DFT results

When BaAc<sub>2</sub>Te<sub>3</sub>S<sub>3</sub> [No. 59] is calculated with r²SCAN+rVV10, the magnetization M is 0.0 μB/atom.

We ran hybrid DFT (HSE06) on CuPt-type In<sub>0.5</sub>Ga<sub>0.5</sub>As and found that its magnetization M is 0.0 μB/atom.

When CuTh<sub>2</sub>PN<sub>2</sub> [No. 194] is calculated with DFT (r2SCAN), the magnetization M is 0.0 μB/atom.

When Mg(BH<sub>4</sub>)<sub>2</sub> [No. 119] is calculated with DFT (r2SCAN), the magnetization M is 0.0 μB/atom.